DFT-r2SCAN gives MgZnGe (Pnma, #62) an absorption of a small sphere in water (400 to 700 nm) of 4.9 μm²/μm³ and an absorption of a small sphere in water (700 to 1350 nm) of 1.5 μm²/μm³.

DFT-r2SCAN predicts that Ca3YAg4 (P4/mmm) has an absorption of a small sphere in water (400 to 700 nm) of 44 μm²/μm³ and an absorption of a small sphere in water (700 to 1350 nm) of 7.5 μm²/μm³.